Computed values

compound; system; theory; remark; result
non-crystalline SiCN hydrogenated to 39 at.% H (cell formula Si36N22C28H54); reaction Si-H + H2S → Si-SH + H2 of one molecule with one Si-H bond, at one 1.49 Å bond picked as typical, with the attacked Si bonded to H at 1.49, N at 1.73, N at 1.78 and C at 1.95 Å, and the leaving H to 1 Si; r2SCAN+rVV10; the glass is a bond-switching model; "ΔE_ZPE (free gas + empty glass → pre-reactive complex) 0.04 eV; transition-state ΔZPE with respect to the free molecule and the bare glass 0.01 eV; ΔZPE of reaction (free gas + empty glass → reacted glass + gas-phase by-product) -0.10 eV"
fluorinated silicate glass (SiOF) containing 7 at.% F (Si36F8O68 cell); reaction Si-O + HF → Si-F + H-O of one molecule with one Si-O bond, at one Si–O bond (1.62 Å) chosen for its low-lying transition state, where the attacked Si has 1 F and 3 O neighbors and the leaving O has 2 Si neighbors and a bond angle of 122°; r2SCAN+rVV10; the glass is a bond-switching model; ΔE_ZPE (free gas + empty glass → pre-reactive complex) 0.08 eV
amorphous SiO2 of ordinary density, built by bond switching; reaction Si-O + H2O → Si-OH + H-O of one molecule with one Si-O bond, at one 1.62 Å bond picked for a low transition state, with the attacked Si bonded to 4 O, and the leaving O to 2 Si at an angle of 122° to the bond; r2SCAN+rVV10; the glass is a bond-switching model; ΔE_ZPE (free gas + empty glass → pre-reactive complex) 0.12 eV
a-SiN:H ([H] = 20 at.%, cell composition Si44N62H26); reaction Si-N + NH3 → Si-NH2 + H-N of one molecule with one Si-N bond, one typical bond, r = 1.71 Å, θ(Si–N–Si) = 111°/131° to it, nearest neighbors of attacked Si: 4 N, of leaving N: 3 Si; r2SCAN+rVV10; the glass is a bond-switching model; ΔE_ZPE (free gas + empty glass → pre-reactive complex) 0.15 eV
hybrid organosilica glass (SiCOH) with CH2 substituted for one in four bridging oxygens (simulation cell Si32C16O48H32); reaction Si-C + H2O → Si-OH + H-C of one molecule with one Si-C bond, for one 1.84 Å Si–C bond selected for low transition-state energy, attacked Si coordinated by 2 O and 2 C, leaving C by 2 H and 2 Si, at 105°, 113° and 122° to the breaking bond; r2SCAN+rVV10; the glass is a bond-switching model; "ΔE_ZPE (free gas + empty glass → pre-reactive complex) 0.10 eV; transition-state ΔZPE with respect to the free molecule and the bare glass -0.01 eV; ZPE(products) − ZPE(free reactant molecule) − ZPE(empty glass) 0.14 eV"
a-SiBCN containing 8 at.% H (Si28B24N54C8H10 cell); reaction Si-C + H2O → Si-OH + H-C of one molecule with one Si-C bond, one typical bond, r(Si–C) = 2.01 Å, CN(attacked Si) = 2 N + 2 C, CN(leaving C) = 4 Si, θ at C = 91°, 115°, 117° relative to the bond; r2SCAN+rVV10; "the glass is a bond-switching model; this glass's gap and easiest reactions may be those of defects"; ΔE_ZPE (free gas + empty glass → pre-reactive complex) 0.13 eV
hydrogenated amorphous silicon carbide (a-SiC:H, 42 at.% H, Si40C44H60 cell); reaction Si-Si + NH3 → Si-NH2 + H-Si of one molecule with one Si-Si bond, one representative bond, r = 2.33 Å, attacked atom Si (neighbors H ×1, C ×1, Si ×2), leaving atom Si (neighbors C ×3, Si ×1, angles to the bond 99°/103°/114°); r2SCAN+rVV10; "the glass is a bond-switching model; other bonds change too"; "ΔE_ZPE (free gas + empty glass → pre-reactive complex) 0.05 eV; ZPE(products) − ZPE(free reactant molecule) − ZPE(empty glass) 0.04 eV"
OSG (SiCOH) with two methyl groups per three Si atoms (modeled as Si27C18O45H54); reaction Si-CH3 + NH3 → Si-NH2 + CH4 of one molecule with one Si-CH3 bond, at a typical Si–C linkage of 1.83 Å, target Si bonded to 3 O and 1 C, leaving C to 3 H and 1 Si, with Si–C–X angles of 108°, 111° and 113°; r2SCAN+rVV10; the glass is a bond-switching model; "ΔE_ZPE (free gas + empty glass → pre-reactive complex) 0.08 eV; transition-state ΔZPE with respect to the free molecule and the bare glass -0.05 eV; ΔZPE of reaction (free gas + empty glass → reacted glass + gas-phase by-product) 0.00 eV"
amorphous Hf2Si2O5N2; reaction Hf-O + HF → Hf-F + H-O of one molecule with one Hf-O bond, at one 1.89 Å bond picked as typical, with the attacked Hf bonded to 3 O and 2 N, and the leaving O to 1 Si and 1 Hf at an angle of 157° to the bond; r2SCAN+rVV10; a learned potential made the glass; ΔE_ZPE (free gas + empty glass → pre-reactive complex) 0.07 eV
phosphosilicate glass with one P to eight Si (modelled as Si32P4O74); reaction Si-O + HCl → Si-Cl + H-O of one molecule with one Si-O bond, at one 1.63 Å bond picked for a low product, with the attacked Si bonded to 4 O, and the leaving O to 2 Si at an angle of 137° to the bond; r2SCAN+rVV10; "the glass is a bond-switching model; the starting state may be no true minimum"; ΔE_ZPE (free gas + empty glass → pre-reactive complex) 0.03 eV
amorphous hydrogenated silicon-rich nitride (SiN:H) with 13 atomic percent hydrogen (simulation cell Si52N56H16); reaction Si-H + HF → Si-F + H2 of one molecule with one Si-H bond, one typical 1.47 Å Si–H bond, bonded neighbours: 1 H and 3 N for the target Si, 1 Si for the outgoing H; r2SCAN+rVV10; the glass is a bond-switching model; "ΔE_ZPE (free gas + empty glass → pre-reactive complex) 0.07 eV; transition-state ΔZPE with respect to the free molecule and the bare glass -0.03 eV; ΔZPE of reaction (free gas + empty glass → reacted glass + gas-phase by-product) -0.14 eV"
BPSG with an atomic ratio B:P:Si = 3:2:14 (modeled as Si28B6P4O75); reaction P=O + H2O → P(OH)-OH of one molecule with one P=O bond, representative site with d(P=O) = 1.45 Å, nearest-neighbour O at 1.45, 1.56, 1.57 and 1.61 Å from the attacked P, =O atom bound to 1 P; r2SCAN+rVV10; the glass is a bond-switching model; "ΔE_ZPE (free gas + empty glass → pre-reactive complex) 0.11 eV; transition-state ΔZPE with respect to the free molecule and the bare glass 0.00 eV; ZPE(products) − ZPE(free reactant molecule) − ZPE(empty glass) 0.15 eV"
amorphous SiO2 with one OH group to six Si (modelled as Si36O75H6); reaction Si-O + HCl → Si-Cl + H-O of one molecule with one Si-O bond, at one 1.59 Å bond picked as typical, with the attacked Si bonded to 4 O, and the leaving O to 2 Si at an angle of 172° to the bond; r2SCAN+rVV10; the glass is a bond-switching model; ΔE_ZPE (free gas + empty glass → pre-reactive complex) 0.07 eV
non-crystalline Si4O5N2; reaction Si-O + HF → Si-F + H-O of one molecule with one Si-O bond, single site chosen for low product energy, bond length: 1.65 Å, attacked Si coordination: 2 O + 2 N, leaving O coordination: 2 Si, bond angle at that O: 91°; r2SCAN+rVV10; a learned potential made the glass; ΔE_ZPE (free gas + empty glass → pre-reactive complex) 0.08 eV